DFT results

Task: estimate the r²SCAN+U result for monoclinic NaYMnWO6 [#4].
Answer: modulus of rigidity 62 GPa and E 160 GPa

Q: What does DFT-r2SCAN give for hexagonal Nb2Co3Ga [#194]?
A: The modulus of rigidity is 82 GPa and the E is 214 GPa.

Task: estimate the r²SCAN+rVV10 result for hexagonal BaAgP [#194].
Answer: modulus of rigidity 37 GPa and E 93 GPa

Task: estimate the DFT-r2SCAN result for rhombohedral Ag2Al5 [#166].
Answer: modulus of rigidity 34 GPa and E 91 GPa

Q: What does DFT-r2SCAN give for orthorhombic YCo2Si [#62]?
A: The modulus of rigidity is 54 GPa and the E is 141 GPa.

Q: What does DFT-r2SCAN give for orthorhombic LiCu3Si [#63]?
A: The modulus of rigidity is 51 GPa and the E is 135 GPa.

Q: What does r²SCAN+rVV10 give for C4H7O4N7 [P-1]?
A: The modulus of rigidity is 7 GPa and the E is 19 GPa.

Q: What does DFT-r2SCAN give for tetragonal Mn3Fe3Ga2 [#115]?
A: The modulus of rigidity is 42 GPa and the E is 113 GPa.

Q: What does DFT-r2SCAN give for cubic Co2ZnGe [#225]?
A: The modulus of rigidity is 85 GPa and the E is 221 GPa.

Task: estimate the DFT-r2SCAN result for K8Sb2Se [Immm].
Answer: modulus of rigidity 8 GPa and E 20 GPa

Q: What does r²SCAN+rVV10 give for trigonal Mg5O4(OH)2 [#164]?
A: The modulus of rigidity is 68 GPa and the E is 166 GPa.

Q: What does DFT-r2SCAN give for SrAlIO6 [P-31c]?
A: The modulus of rigidity is 56 GPa and the E is 144 GPa.

Task: estimate the r²SCAN+rVV10 result for rhombohedral Ag3SbTe3 [#148].
Answer: modulus of rigidity 18 GPa and E 47 GPa

Q: What does r²SCAN+rVV10 give for monoclinic AgGaTeS [#9]?
A: The modulus of rigidity is 18 GPa and the E is 49 GPa.

Task: estimate the DFT-r2SCAN result for cubic Ca12Be17O29 [#216].
Answer: modulus of rigidity 66 GPa and E 166 GPa

Q: What does DFT-r2SCAN give for monoclinic InNb3O9 [#4]?
A: The modulus of rigidity is 43 GPa and the E is 111 GPa.

Q: What does DFT-r2SCAN give for FeNi7 [P4/mmm]?
A: The modulus of rigidity is 104 GPa and the E is 269 GPa.

Q: What does r²SCAN+rVV10 give for Al3AsSe3 [Cm]?
A: The modulus of rigidity is 28 GPa and the E is 71 GPa.

Task: estimate the DFT-r2SCAN result for Ca2Ni7 [R-3m].
Answer: modulus of rigidity 59 GPa and E 152 GPa

Q: What does DFT-r2SCAN give for rhombohedral NaBa3SbO6 [#167]?
A: The modulus of rigidity is 44 GPa and the E is 113 GPa.

Q: What does DFT-r2SCAN give for hexagonal barium platinate (BaPtO3) [#186]?
A: The modulus of rigidity is 28 GPa and the E is 74 GPa.

Task: estimate the DFT-r2SCAN result for monoclinic GdNi2B2 [#15].
Answer: modulus of rigidity 70 GPa and E 184 GPa

Q: What does DFT-r2SCAN give for rhombohedral zirconium nitride fluoride (ZrNF) [#166]?
A: The modulus of rigidity is 17 GPa and the E is 46 GPa.

Q: What does DFT-r2SCAN give for tetragonal La2Co3RuGe4 [#115]?
A: The modulus of rigidity is 68 GPa and the E is 171 GPa.

Q: What does r²SCAN+rVV10 give for triclinic CuVP2S6 [#1]?
A: The modulus of rigidity is 22 GPa and the E is 54 GPa.

Q: What does r²SCAN+rVV10 give for monoclinic SrGeSe2 [#9]?
A: The modulus of rigidity is 11 GPa and the E is 29 GPa.

Task: estimate the DFT-r2SCAN result for trigonal K3BrCl2 [#164].
Answer: modulus of rigidity 10 GPa and E 25 GPa

Task: estimate the DFT-r2SCAN result for tetragonal Ti10FeSb5 [#97].
Answer: modulus of rigidity 66 GPa and E 168 GPa

Task: estimate the DFT-r2SCAN result for CeMn2Si2C [P4/mmm].
Answer: modulus of rigidity 100.7 GPa and E 237 GPa

Q: What does DFT-PBEsol give for Ti6InBi [Pm-3]?
A: The modulus of rigidity is 31 GPa and the E is 86 GPa.

Task: estimate the r²SCAN+rVV10 result for inverse perovskite Sr3GeO [#62].
Answer: modulus of rigidity 37 GPa and E 89 GPa

Task: estimate the DFT-r2SCAN result for monoclinic Cd2Sn2As3N [#5].
Answer: modulus of rigidity 27.9 GPa and E 73 GPa